Computed values

Calculations on a thin (0001)-oriented layer of Mn3Ir (around 8 Å in thickness) with vdW-DF-cx yield a density of states within about 0.2 eV of the Fermi level of 1.187 states/eV per atom.
Calculations on the ZrTiNbN3 (11-20) surface (P3m1, no. 156) (4.6 Å thick film) with DFT (PBEsol) yield a density of states within about 0.2 eV of the Fermi level of 0.617 states/eV per atom.
Calculations on the TiMo (010) surface (Cmmm, no. 65) (11.7 Å thick film) with DFT (PBE) yield a density of states within about 0.2 eV of the Fermi level of 1.230 states/eV per atom.
With DFT (PBE), we obtain for the MnNiSeTe (11-20) surface (P3m1, no. 156) (5.8 Å thick film) (remark: doubtful) a density of states within about 0.2 eV of the Fermi level of 0.555 states/eV per atom and a spin polarisation near the Fermi level of 24.83 %.
Calculations on the (100) surface of AuCu (Pmmn) (4.2 Å film) with DFT (PBE) yield a density of states within about 0.2 eV of the Fermi level of 0.341 states/eV per atom.
With DFT-LDA, we obtain for the (11-20) surface of TiNiSi4 (R-3m) (7.3 Å film) a density of states within about 0.2 eV of the Fermi level of 0.456 states/eV per atom.
With r²SCAN+SOC, we obtain for a sheet of TiPtSe2Te2 (P3m1) (1 layer) a density of states within about 0.2 eV of the Fermi level of 0.342 states/eV per atom.
With DFT (PBEsol), we obtain for Nb2CP (P63/mmc, no. 194) a density of states within about 0.2 eV of the Fermi level of 0.321 states/eV per atom.
With r2SCAN meta-GGA, we obtain for the tetragonal LaC2 (001) surface (13.1 Å thick film) a density of states within about 0.2 eV of the Fermi level of 0.331 states/eV per atom.
Calculations on a (010) film of TaNb3Ru4 (about 12 Å thick (on the ordered crystal's own axes), with W for the outermost Nb) with DFT (PBEsol) yield a density of states within about 0.2 eV of the Fermi level of 0.816 states/eV per atom.
Calculations on the epsilon-Ti2N (100) surface (5.0 Å thick film) with DFT-LDA yield a density of states within about 0.2 eV of the Fermi level of 1.519 states/eV per atom.
Calculations on the (100) surface of W2MoGe2Si4 (Fmm2) (4.6 Å film) with r²SCAN+SOC yield a density of states within about 0.2 eV of the Fermi level of 0.532 states/eV per atom.